tetragonal Li2AlGaSe4 (I-4) by SOGGA11 (remark: doubtful: it includes the strain energy of another functional's geometry) -> E_f -0.92 eV/atom
orthorhombic ordered Sn0.2Si0.8C (Imm2) by PBEsol -> E_f -0.02 eV/atom
Au2Ag (I4/mmm) by MACE-MPA-0 (machine-learned potential) -> E_f -0.02 eV/atom
tetragonal Hf2ZrAl (P4/mmm) by HSE06 (remark: doubtful: it includes the strain energy of another functional's geometry) -> E_f -0.23 eV/atom
tetragonal VNi2Zn (P4/mmm) by PBEsol -> E_f -0.25 eV/atom
tetragonal Rb2AgF5 (P4/mmm) by r²SCAN -> E_f -2.13 eV/atom
cubic HfGe (Fm-3m) by HSE06 (remark: doubtful: it includes the strain energy of another functional's geometry) -> E_f -0.68 eV/atom
monoclinic ordered WS1.75Se0.25 (Cm) by optPBE-vdW -> E_f -0.89 eV/atom